PdRbCsCl4 (Pmmm) by DFT (r2SCAN) -> formation energy -1.64 eV per atom
SnPt2AgSr (I-4m2), with the lattice vectors of SrMgPt2Sn by DFT (r2SCAN) -> resistivity at 300 K 19.9 μΩ cm
SnInAu2 (Pm) by DFT (PBEsol) -> formation energy -0.21 eV per atom
Ag5CaSi (P4/mmm), with the lattice vectors of CaPd5Si by SCAN -> calculated band gap 0.00 eV
Sn4CuNi (P4/mmm) by HISS -> volume 20.8 Å³ per atom
ordered V5In0.5Ga0.5 (C2/m), ε_biax = +2% in the (100) plane by optB88-vdW -> volume 14.4 Å³ per atom
L12 Ni3Ge (Pm-3m), -3% biaxial strain in the (111) plane by rSCAN -> mean Fermi velocity 1.635 10⁵ m/s
Hg3Se2Te (C2) by PET-OMat-S+D3(BJ) (machine-learned potential) -> bulk modulus 29 GPa
CaBi2O6 (P-31m) by hybrid DFT (HSE06) -> calculated smallest direct gap 2.748 eV
Hf3S2Se2Te2 (P3m1) by HSE06+D3(BJ) -> formation energy -1.45 eV per atom
zinc-blende MgTe by DFT (PBEsol) -> static dielectric constant 7.9 [expt.: MgTe (β, wurtzite, P63mc): static permittivity 6.1]
Sr2Ir2Zn3Cd (Pm) by DFT (r2SCAN) -> calculated band gap 0.00 eV
ReTiS3Se (P3m1) by SevenNet-0 (machine-learned potential) (remark: doubtful: it includes the strain energy of another functional's geometry) -> formation energy -0.71 eV per atom
SnAl3Ta2 (Fmmm) by RPA@r2SCAN -> formation energy -0.01 eV per atom
AgCd3Ca8 (P422), with the lattice vectors of Ca8Zn3Ag by DFT (r2SCAN) -> density of states within about 0.4 eV of the Fermi level 0.766 states/eV per atom
ZnSrAs (C2/m) by WC -> calculated band gap 0.33 eV
Al4Ru2Ti3Sc3 (I4/mmm) by DFT (r2SCAN) -> density of states within about 0.4 eV of the Fermi level 0.729 states/eV per atom, highest zone-centre vibration of the computed cell 362.1 cm⁻¹, energy of mixing from Sc3RuAl2 and Ti3RuAl2 in the P4/mmm structure 26.45 meV/atom
ordered Sc0.25In0.25Ga0.5N (R-3m), ε_biax = -1.2% in the (0001) plane by DFT (PBEsol) -> lattice constant a 3.083 Å, lattice constant c 30.40 Å, density 7.070 g/cm³, mean distance to the nearest neighbour 2.160 Å, shortest distance from Sc to its first shell of neighbours 2.193 Å, longest distance from Sc to its first shell of neighbours 2.193 Å
BiRhTi (F-43m) by MS2 -> volume 19.9 Å³ per atom
Fr2GeCl4 (I4/mmm) by HISS -> bulk modulus 19 GPa
ordered Sn0.4Ge0.6 (Imm2) by hybrid DFT (HSE06) -> volume 27.6 Å³ per atom
Ga2In5Sb7 (I-4m2) by DFT (r2SCAN) -> volume 33.4 Å³ per atom
MoTiN (P4/nmm) by DFT (PBEsol) -> volume 11.6 Å³ per atom
CuAgGa2Se2Te2 (P1) by hybrid DFT (HSE06) -> calculated smallest direct gap 1.218 eV